Simulation summary

Formula, Case, Functional, Remark, Stable charge with the Fermi level at the VBM of β-Ga2O3 [e], Stable charge with the Fermi level at the CBM of β-Ga2O3 [e]
O vacancy with added 2 H near the interface of amorphous Al2O3 on β-Ga2O3(-201), 1.1 Å into the β-Ga2O3 from interface 1, HISS, one site in one model; shallow levels aren't counted; the passivant doesn't stay bonded at the defect; includes a wider rearrangement of the stack, 4, 2